Calculated properties

Calculations on MoWO3 (space group R3c, no. 161) with vdW-DF3-opt1 yield an excess enthalpy over a mechanical mixture of R-3c Mo2O3 and R-3c W2O3 of -10.19 meV per atom.